First-principles data

Task: estimate the RPBE//r²SCAN+rVV10 result for the etch step (*NH)2(*O)SiF + HCl(g) → (*NH)2SiClF + *OH (HCl breaking the Si-O back bond) on non-crystalline Si2N2O with functional groups at areal densities of 1.7 nm⁻² (NH2), 3.4 nm⁻² (OH) and 3.4 nm⁻² (NH) (initial-state bond distances at the Si site: 1.59 Å to F, 1.64 Å to O, 1.69 and 1.71 Å to N, with the 1.64 Å bond breaking, surface cell of 1.18 nm²) (remark: r2SCAN+rVV10 missed its lab check on barriers; a higher saddle may lie on the way; a proton is already shared or passed in the adsorbed state; its edge-sharing tetrahedra may be unusually reactive; one patch of a glass that a learned potential made; one site of one small amorphous model; the surface is metastable, as it has a lower form).
Answer: Ea (from the adsorbed state) 2.08 eV

Q: What does r²SCAN on r²SCAN+rVV10 geometries give for a Br atom (bonded to 2 Zr of the surface) of reacted SiBr4 (split into Br3Si (on O and Zr) and Br (on Zr)) on bare monoclinic ZrO2(-111) (coverage 0.75 per nm²) (remark: other products may be lower)?
A: The Br Bader charge (ground state) is -0.69 e, the Bader charge on Br in the core-hole state, including the charge of the hole is 0.04 e and the core-hole-induced increase in the adsorbate's Bader electron count (overestimates CT) is 0.24.

Q: What does RPBE//r²SCAN+rVV10 give for the reaction O-Ti(OMe)3* + H2O → O-Ti(OH)(OMe)2* + MeOH (co-reactant's ligand exchange; following O-H* + Ti(OMe)4 → O-Ti(OMe)3* + MeOH; the grafted Ti is bonded to one O and one OH of the surface) on anatase TiO2(001) ALD starting surface with 4.7 terminal hydroxyls (OH) per nm² (1.28 nm² slab cell) (remark: r2SCAN+rVV10 missed its lab check on barriers; a higher saddle may lie on the way; the barrier may be largely the molecule's release from another site; the saddle covers only a later part of the step; the saddle covers only part of the step)?
A: The Eb,rev referenced to the adsorbed products is 0.01 eV.

Task: estimate the DFT-r2SCAN result for diffusion of the interstitial C along the coincidence interface of B20 CoSi(001) with Ti-terminated TiN(111) (matched at 6:15 surface cells, rotated by 0°, TiN strained by 1.5% and -2.4%) (remark: this method missed its lab check; an idealized interface; the host has moments that may be an artifact; not relaxed in its magnetic state; r2SCAN probably overstates its magnetism; the interface was relaxed in a higher electronic state).
Answer: ΔEm ([100]) 1.78 eV, ΔEm ([010]) 1.78 eV, excess migration barrier over bulk for the easiest direction 1.17 eV and migration barrier in the easiest direction minus the bulk's, plus the segregation energy -2.88 eV